First-principles data

According to RPBE on r²SCAN geometries, Ni_N in hafnium(III) nitride (HfN) [Fm3̄m, #225] (remark: not checked against measurements) has a heat of solution of nickel (references: bulk Ni, N₂) of 4.09 eV. According to RPBE on r²SCAN geometries, Rh_Si in titanium disilicide (TiSi₂) [Fddd, #70] (rich limits set by the pure elements or spontaneous vacancies, ignoring other compounds) (remark: not checked against measurements) has a heat of solution of bulk rhodium at the Ti-rich limit of 0.04 eV and a heat of solution of bulk rhodium at the Si-rich limit of 0.81 eV. At the r²SCAN on r²SCAN+rVV10 geometries level, one Ne atom in Si₂N₂O (amorphous) (at one cell's lowest site, centred 3.19 Å from the nearest atom of the undisturbed glass, closest contact Ne to O 3.19 Å) (remark: not checked against measurements; a learned potential made the glass) shows an E_sol (vs. free gas, < 0 if bound) of -0.08 eV. According to r²SCAN+rVV10 on rescaled r²SCAN geometries, B bound to the Ti vacancy in titanium monosilicide (TiSi) [Pnma, #62] (B next to 3 Si and 6 Ti, host Si displaced off the lattice sites, including the vacancy's formation, B taken from α-rhombohedral B, removed Ti referred to the pure element) (remark: not checked against measurements) has an energy of solution ΔE_sol (ZPE not included) of 3.72 eV.